DFT results

LiNbMoO6 (P-421m) / DFT-PBE / D_calc: 4.66 g/cm3 / ΔE vs. competing phases: 38 meV atom⁻¹ / E_coh: 6.03 eV/atom
cubic Co₃CdN (cobalt cadmium nitride) (Pm3̄m, #221) / DFT-PBE / D_calc: 8.87 g/cm3 / ΔE vs. competing phases: 42 meV atom⁻¹ / E_coh: 4.18 eV/atom / N(E_F): 0.80 per eV per atom
trigonal AlOF (aluminum oxyfluoride) (P31m, #157) / r²SCAN+D4 / D_calc: 3.74 g/cm3 / ΔE vs. competing phases: 157 meV atom⁻¹
rhombohedral LiAgF₆ (lithium silver fluoride) (R3̄, #148) / DFT-r2SCAN / D_calc: 4.00 g/cm3 / ΔE vs. competing phases: -13 meV atom⁻¹ / E_coh: 2.66 eV/atom